Computed values

Q: What does BEEF-vdW give for Au3Cu7 (C2/m)?
A: The density of states within about 0.2 eV of the Fermi energy is 0.276 states/eV per atom.

Q: What does HSE12s give for Cd3HgS3Se (Amm2)?
A: The theoretical electronic band gap is 1.5 eV.

Task: estimate the PET-MAD-S 1.6+D3(BJ) (machine-learned potential) result for MgZnHg2Te4 (I-42m).
Answer: atomic volume 33 Å3/atom

Q: What does DFT-PBEsol give for B5N3As2 (Cm) (-1% biaxial strain parallel to (001))?
A: The density of states within about 0.2 eV of the Fermi energy is 0.065 states/eV per atom, the strain-induced change in total energy is 2.527 meV atom⁻¹ and the mean in-plane stress (negative in compression) is -4.253 GPa.